| compound | case | functional | remark | ²⁵Mg Fermi contact term a_iso [MHz] | anisotropic ²⁵Mg hyperfine coupling constant b (A∥ = a + 2b) [MHz] |
|---|---|---|---|---|---|
| rock-salt magnesium monoxide | H in an interstitial position neighboring Al on the Mg site, charge +1, spin 1/2, about Cs symmetry, nucleus: Mg with 1 H at 1.91 Å and 6 O at 2.08 to 2.18 Å, 1.91 Å from the atom with the most spin | HSE06 | this charge is never the stable one; the isotropic part lacks core polarization | 3.33 | -0.49 |